DFT results

B2GP-PLYP-D3(BJ)//ωB97X-D3(BJ) gives the gas-phase ion-pair formation e⁻ + GeCl2(NMe3) → GeCl2⁻ + NMe3⁺ + e⁻ (remark: not checked against measurements) a thermochemical onset at 0 K of 7.52 eV.

r²SCAN-D4//ωB97X-D3(BJ) predicts that dissociative electron attachment to gas-phase GeOF yielding GeO⁻ + F (remark: not checked against measurements) has a thermochemical onset at 0 K of 2.46 eV.

PBE0-D3(BJ)//ωB97X-D3(BJ) gives the gas-phase dissociative ionization e⁻ + SnMe2Br2 → SnMeBr2 + CH3⁺ + 2 e⁻ (remark: not checked against measurements) a thermochemical onset at 0 K of 12.74 eV.

CCSD(T)//ωB97X-D3(BJ) gives the reaction BCl3(g) + e⁻ → BCl2⁺(g) + Cl⁻(g) + e⁻ (remark: not checked against measurements) a thermochemical onset at 0 K of 8.86 eV.

PBE0-D3(BJ)//ωB97X-D3(BJ) gives H⁻ loss from gaseous InH3(py) upon electron attachment to leave InH2(py) (py: pyridine) (remark: not checked against measurements) a thermochemical onset at 0 K of 2.43 eV.

CCSD(T)//ωB97X-D3(BJ) gives the gas-phase EI fragmentation AlI2 + e⁻ → [AlI]⁺ + I + 2e⁻ (remark: not checked against measurements) a thermochemical onset at 0 K of 10.31 eV.

ωB97M-V//ωB97X-D3(BJ) predicts that the gas-phase dissociative ionization e⁻ + SeMe(NCO) → Se(NCO) + CH3⁺ + 2 e⁻ (remark: not checked against measurements) has a thermochemical onset at 0 K of 12.31 eV.

PBE0-D3(BJ)//ωB97X-D3(BJ) predicts that the gas-phase ion-pair formation e⁻ + Mo(cod)(CO) → Mo(cod)⁻ + CO⁺ + e⁻ (cod: 1,5-cyclooctadiene) (remark: not checked against measurements; a ground state's spin is unsure) has a thermochemical onset at 0 K of 15.09 eV.